First-principles data

| formula | system | functional | remark | result |
|---|---|---|---|---|
| (CH3)2NNH2 adsorbed on Mo(110) precovered with 10.7 F per nm² | 1.12 nm² cell | rev-vdW-DF2 | this method missed its lab check on clean surfaces; the layer rearranges into a higher form than its reference, and a lower one may exist; the layer has a lower arrangement that the search missed | adsorption energy (negative if bound) -2.03 eV; change in adsorption energy from the clean surface (positive if weaker) -0.25 eV |
| a-InZnO (In:Zn = 2:1) | O atom (bonded to 2 In and 2 Zn; 2.95 Å from the defect) at interstitial H (charge -1; as H on metal; nearest metals Zn at 1.7 Å, In at 1.9 Å, In at 2.7 Å, In at 3.1 Å and In at 3.2 Å) | r2SCAN | not checked against measurements; a learned potential made the glass; usually not the lowest form at this charge; without the cell's charged background, about 0.2 eV higher per unit of positive charge; with the core hole its sign may differ | initial-state O 1s binding-energy shift (relative to its element's mean in the defect-free film) -0.43 eV; initial-state O 1s binding-energy shift (relative to the same atom without the defect) 0.14 eV |
| H_i near the Al2SiO5/GaN(0001) interface | 2.4 Å into the GaN from interface 2, the N face, (000-1), of GaN against Al2SiO5, bonded to 1 Ga + 1 N at charge +1, bonded to 2 Ga at charge -1 | HSE06 | one site in one model; one charge is only metastable; this method missed its lab check | transition level above valence band of GaN (+1/0) 4.62 eV; transition level below conduction band of GaN (+1/0) -1.41 eV; transition level above valence band of amorphous Al2SiO5 (+1/0) 5.57 eV; transition level below conduction band of amorphous Al2SiO5 (+1/0) 0.15 eV; transition level above valence band of GaN (+1/-1) 3.25 eV; transition level below conduction band of GaN (+1/-1) -0.04 eV |
| gas-phase ligand-exchange reaction ScHBr2 + AlH3 → ScH2Br + AlH2Br | - | CCSD(T)//ωB97X-D3(BJ) | not checked against measurements | reaction enthalpy at 298 K 71.0 kJ/mol |
| F-covered AlN(0001) (3 F per 4 topmost Al) | S atom (bonded to H and C, and to Al of the surface; donating an H bond to F) of intact adsorbed EtSH, coverage 1.00 × 10¹⁴ cm⁻² | PBEsol ΔSCF on r2SCAN+rVV10 geometries | its lab check passed, but had no case like this; the slab has an unscreened polarization field; the slab's own field lowers the top's lines by roughly 0.55 eV against the substrate's; a bond of the surface opens | core-level S 2p3/2 binding energy (from the vacuum level of the adsorbate-free surface, calibrated to one measured line) 169.89 eV |
| cubic Sc2O3 | Ru_Sc defect, site 8a, first coordination shell 6 × O, average site–O distance 2.12 Å | DD-RSH-CAM | - | distance from the Ru atom to its nearest neighbour, O (charge 0) 2.08 Å; displacement of the Ru atom from the lattice site (charge 0) 0.00 Å; distance from the Ru atom to its nearest neighbour, O (charge -1) 2.18 Å; displacement of the Ru atom from the lattice site (charge -1) 0.00 Å; distance from the Ru atom to its nearest neighbour, O (charge -2) 2.25 Å; displacement of the Ru atom from the lattice site (charge -2) 0.01 Å |
| In-Ga-Zn oxide (amorphous, 2:1:3 metal atomic ratio) | O atom (bonded to 2 In and 2 Zn; 3.05 Å from the defect) at an O vacancy holding two H (charge 0; as two H on metals; the missing O was bonded to 1 Ga and 3 Zn; nearest metals Zn at 1.9 Å, Zn at 2.0 Å, Zn at 2.5 Å, Ga at 3.2 Å and Zn at 3.3 Å) | HSE06 on r2SCAN geometries | such values missed their lab check; a learned potential made the glass | quadrupole coupling C_Q of ¹⁷O 2.93 MHz |
| gas-phase adduct of GeCl3OH with H2O preceding protonolysis to GeCl2(OH)2 and HCl | singlet spin state | PBE0-D3(BJ)//ωB97X-D3(BJ) | not checked against measurements | enthalpy at 298 K relative to the separated reactants -29.7 kJ/mol |
| SiH2I2 + Si2Cl6 → SiH2ISiCl3 + SiCl3I (silylation, gas phase) | - | ωB97M-V//ωB97X-D3(BJ) | not checked against measurements | reaction enthalpy at 298 K 2.1 kJ/mol; Gibbs energy of reaction at 100 °C and 1 bar -3.2 kJ/mol; Gibbs energy of reaction at 200 °C and 1 bar -5.0 kJ/mol; Gibbs energy of reaction at 300 °C and 1 bar -6.9 kJ/mol; Gibbs energy of reaction at 400 °C and 1 bar -8.8 kJ/mol |
| a shorted capacitor of wurtzite Al0.67Sc0.33N (0001) between Ti-ended TiN(111) electrodes | 8 cation planes thick, ordered alloy with zigzag chains of the rarer cation, rock-salt TiN strained to fit the film, abrupt single-domain model, with Pt in place of the metal of the electrode's first plane at its top interface, at the top electrode | PBEsol on r2SCAN+rVV10 geometries | the same calculation in r2SCAN+rVV10 missed its lab check; the electrode is strained by up to 5.6%; an electrode reconstructed; includes any change in the interface's bonding | change in the electron barrier on polarization switching (pointing away from the electrode minus toward it) -0.58 eV |
| a single Au adatom on Ti(0001) under 1.5% of biaxial tension | - | transition-state theory on RPBE with PBEsol's prefactor | not checked against measurements; only a scale, as the barrier is under 3 kT | rate per path of hopping in the easiest direction (250 °C) 1.5e+11 s⁻¹; rate per path of hopping in the easiest direction (400 °C) 2.5e+11 s⁻¹ |
| (0001) surface of β-Si3N4 bearing 6.0 OH and 6.0 NH per nm², after 6.0 OH per nm² were replaced by Br | reaction OH(surface) + HBr(g) → Br(surface) + H2O(g), periodic surface cell, 1.50 nm² in area | rev-vdW-DF2//r2SCAN+rVV10 | not checked against measurements; the starting surface has a lower form | mean reaction energy (from zero up to this coverage) 0.30 eV; mean reaction energy (from 4.0 per nm² up to this coverage) 0.29 eV |